Calculations on the reaction Mo(CO)6 → Mo(CO)5* + CO at a full inhibitor layer of acetic acid (bound by AcOH + OH* → C2H3O2* + H2O; 5.4 per nm²) on amorphous Al2O3 with 7.2 OH per nm² (1.11 nm² cell, gas at 10 Pa) with transition-state theory on ωB97M-V//r2SCAN+rVV10 (remark: not checked against measurements; a surface atom is drawn up, over an unknown barrier; an unconfirmed saddle; one patch of a glass that a learned potential made; the reference layer relaxed to a lower form; the slab has a lower form; with estimated vibrations) yield a log10 of the rate constant of the reaction from the adsorbed state in s⁻¹ (250 °C) of -11.9.
With transition-state theory on rev-vdW-DF2//r2SCAN+rVV10, we obtain for the reaction Hf(NEtMe)4 → C12H31HfN4* + H* (by C-H scission; Hf(NEtMe)4 = tetrakis(ethylmethylamido)hafnium) at a full inhibitor layer of acetylacetone (enol) (bound by Hacac → C5H7O2* + ½ H2; 2.5 per nm²), less one molecule per cell, on bare Ru(0001) surface (in-plane cell area 1.57 nm², pressure of the gas 10 Pa) (remark: not checked against measurements; with estimated vibrations) a log10 of the rate constant of the reaction from the adsorbed state in s⁻¹ (250 °C) of 4.5.
Calculations on the reaction [C2H3O2]* + Ru(tmm)(CO)3 → [C2H3O2]Ru(tmm)(CO)2* + CO (Ru(tmm)(CO)3 = tricarbonyl(trimethylenemethane)ruthenium) at a full inhibitor layer of acetic acid (bound by AcOH + OH* → C2H3O2* + H2O; 3.4 per nm²), less one molecule per cell, on amorphous SiO2 surface with an OH density of 4.1 nm⁻² (in-plane cell area 1.45 nm², pressure of the gas 10 Pa) with transition-state theory on ωB97M-V//r2SCAN+rVV10 (remark: not checked against measurements; an unconfirmed saddle; one patch of a glass that a learned potential made; the slab has a lower form; with estimated vibrations) yield a log10 of the rate constant of the reaction from the adsorbed state in s⁻¹ (250 °C) of -4.7.
With transition-state theory on optB88-vdW//r2SCAN+rVV10, we obtain for the reaction MoO2Cl2 → MoO2Cl2* (between the inhibitors) at a full inhibitor layer of butylamine (bound by BuNH2 → C4H10N* + ½ H2; 5.6 per nm²) on clean TiN (100) facet (in-plane cell area 1.78 nm², pressure of the gas 10 Pa) (remark: not checked against measurements; from a constrained structure, not a true saddle; the top may be a constrained point on the way into the layer; with estimated vibrations) a log10 of the rate constant of the reaction from the adsorbed state in s⁻¹ (400 °C) of 7.5.
With transition-state theory on HSE06-D3(BJ)//r2SCAN+rVV10, we obtain for the reaction [C5H7O2]* + Hf(MeCp)2Me(OMe) → Me* + [C5H7O2]Hf(MeCp)2(OMe) (Hf(MeCp)2Me(OMe) = methoxo(methyl)bis(methylcyclopentadienyl)hafnium) at a full inhibitor layer of acetylacetone (enol) (bound by Hacac + NH2* → C5H7O2* + NH3; 3.4 per nm²), less one molecule per cell, on a-Si3N4 slab terminated by NH2 (4.3 nm⁻²) and NH (4.3 nm⁻²) (in-plane cell area 1.16 nm², pressure of the gas 10 Pa) (remark: not checked against measurements; a higher saddle may lie on the way; an unconfirmed saddle; its edge-sharing tetrahedra may be unusually reactive; one patch of a glass that a learned potential made; the slab has a lower form; with estimated vibrations) a log10 of the rate constant of the reaction from the adsorbed state in s⁻¹ (250 °C) of -25.1.
Calculations on the reaction [C5H7O2]* + Hf(NMe2)4 → NMe2* + [C5H7O2]Hf(NMe2)3* (Hf(NMe2)4 = tetrakis(dimethylamido)hafnium) at a full inhibitor layer of acetylacetone (enol) (bound by Hacac + OH* → C5H7O2* + H2O; 3.0 per nm²) on hydroxylated m-ZrO2(-111) with 4.5 bridging OH/nm² (in-plane cell area 1.33 nm², pressure of the gas 10 Pa) with transition-state theory on rev-vdW-DF2//r2SCAN+rVV10 (remark: not checked against measurements; from a constrained structure, not a true saddle; with estimated vibrations) yield a log10 of the rate constant of the reaction from the adsorbed state in s⁻¹ (250 °C) of -33.7.
With transition-state theory on rev-vdW-DF2//r2SCAN+rVV10, we obtain for the reaction Mo(CO)6 → Mo(CO)5* + CO* at a full inhibitor layer of benzenethiol (bound by PhSH → C6H5* + S* + ½ H2; 2.0 per nm²) on bare Mo(110) (1.54 nm² cell, gas at 10 Pa) (remark: not checked against measurements; with estimated vibrations) a log10 of the rate constant of the reaction from the adsorbed state in s⁻¹ (250 °C) of 4.4.
With transition-state theory on HSE06-D3(BJ)//r2SCAN+rVV10, we obtain for the reaction [C6H5N]H* + Hf(NMe2)4 → [C6H5N]Hf(NMe2)3* + HNMe2 (Hf(NMe2)4 = tetrakis(dimethylamido)hafnium) at a full inhibitor layer of aniline (bound by aniline + OH* → C6H6N* + H2O; 3.9 per nm²), less one molecule per cell, on amorphous Ta2O5 with 4.7 OH per nm² (1.27 nm² cell, gas at 10 Pa) (remark: not checked against measurements; from a constrained structure, not a true saddle; one patch of a glass that a learned potential made; the slab has a lower form; the true top may be higher; with estimated vibrations) a log10 of the rate constant of the reaction from the adsorbed state in s⁻¹ (250 °C) of 1.1.
With transition-state theory on rev-vdW-DF2//r2SCAN+rVV10, we obtain for the reaction [C4H10O3P]* + MoCl5 → Cl* + [C4H10O3P]MoCl4* at a full inhibitor layer of butylphosphonic acid (bound by BuPO3H2 → PC4H10O3* + ½ H2; 5.4 per nm²), less one molecule per cell, on bare Cu(111) surface (in-plane cell area 1.48 nm², pressure of the gas 10 Pa) (remark: not checked against measurements; each molecule is taken to wait as the bound ion; from a constrained structure, not a true saddle; the adsorbed precursor is ionized, so this holds only at about one per cell; the reference layer relaxed to a lower form; the top may be a constrained point on the way into the layer; with estimated vibrations) a log10 of the rate constant of the reaction from the adsorbed state in s⁻¹ (400 °C) of 2.6.
Calculations on the reaction Ru(EtCp)(NC4H4) → Ru(EtCp)* + NC4H4* (Ru(EtCp)(NC4H4) = (ethylcyclopentadienyl)(pyrrolyl)ruthenium) on bare W(110) surface (in-plane cell area 1.13 nm², pressure of the gas 10 Pa) with transition-state theory on optB88-vdW//r2SCAN+rVV10 (remark: r2SCAN+rVV10 missed its lab check on sticking probabilities; a higher saddle may lie on the way; crowded by its periodic images; the adsorbed molecule has a nearly broken bond) yield a log10 of the rate constant of the reaction from the adsorbed state in s⁻¹ (250 °C) of 2.8.
With transition-state theory on optB88-vdW//r2SCAN+rVV10, we obtain for the reaction O-[C3H9Si]* + MoCl5 → O-MoCl4* + [C3H9Si]Cl at a full inhibitor layer of (dimethylamino)trimethylsilane (bound by SiMe3(NMe2) + H* → SiC3H9* + C2H7N; 2.7 per nm²), less one molecule per cell, on amorphous WO3 with an OH density of 4.1 nm⁻², as a model of native W oxide (in-plane cell area 1.46 nm², pressure of the gas 10 Pa) (remark: not checked against measurements; an unconfirmed saddle; one patch of a glass that a learned potential made; with estimated vibrations) a log10 of the rate constant of the reaction from the adsorbed state in s⁻¹ (400 °C) of -7.0.
Calculations on the reaction Ru(tmm)(CO)3 → Ru(tmm)(CO)2* + CO (Ru(tmm)(CO)3 = tricarbonyl(trimethylenemethane)ruthenium) at a full inhibitor layer of ethanol (bound by EtOH + OH* → C2H5O* + H2O; 4.1 per nm²), less one molecule per cell, on amorphous TiO2 surface with an OH density of 4.1 nm⁻² (in-plane cell area 1.46 nm², pressure of the gas 10 Pa) with transition-state theory on rev-vdW-DF2//r2SCAN+rVV10 (remark: not checked against measurements; an unconfirmed saddle; one patch of a glass that a learned potential made; with estimated vibrations) yield a log10 of the rate constant of the reaction from the adsorbed state in s⁻¹ (250 °C) of -3.7.
Calculations on the reaction HfCl4 → HfCl3* + Cl* at a full inhibitor layer of hexanethiol (bound by HexSH + OH* → C6H13S* + H2O; 4.2 per nm²), less one molecule per cell, on amorphous HfO2 surface with an OH density of 6.7 nm⁻² (in-plane cell area 1.19 nm², pressure of the gas 10 Pa) with transition-state theory on HSE06-D3(BJ)//r2SCAN+rVV10 (remark: not checked against measurements; an unconfirmed saddle; one patch of a glass that a learned potential made; with estimated vibrations) yield a log10 of the rate constant of the reaction from the adsorbed state in s⁻¹ (250 °C) of 1.8.